Simulation summary

| Crystal | Space group | System | Method | Result |
|---|---|---|---|---|
| Y2Pt | Pnma | r2SCAN structure, axes b < a < c | PBEsol | areal ballistic conductance for transport normal to the (111) plane 0.398 ×10¹⁵ S/m² |
| lithium lanthanum germanide (Li4La3Ge4) | Immm | r2SCAN structure, axes a < b < c | PBEsol | areal ballistic conductance for transport normal to the (111) plane 0.243 ×10¹⁵ S/m² |
| lanthanum ruthenium germanide (LaRuGe3) | I4mm | r2SCAN structure | HSE06 | areal ballistic conductance for transport normal to the (001) plane 0.485 ×10¹⁵ S/m²; areal ballistic conductance for transport normal to the (100) plane 0.337 ×10¹⁵ S/m²; areal ballistic conductance for transport normal to the (110) plane 0.324 ×10¹⁵ S/m²; areal ballistic conductance for transport normal to the (101) plane 0.373 ×10¹⁵ S/m²; areal ballistic conductance for transport normal to the (111) plane 0.348 ×10¹⁵ S/m² |
| SrPd2As2 | I4/mmm | r2SCAN structure | PBEsol | areal ballistic conductance for transport normal to the (001) plane 0.612 ×10¹⁵ S/m²; areal ballistic conductance for transport normal to the (100) plane 0.452 ×10¹⁵ S/m²; areal ballistic conductance for transport normal to the (110) plane 0.450 ×10¹⁵ S/m²; areal ballistic conductance for transport normal to the (101) plane 0.474 ×10¹⁵ S/m²; areal ballistic conductance for transport normal to the (111) plane 0.465 ×10¹⁵ S/m² |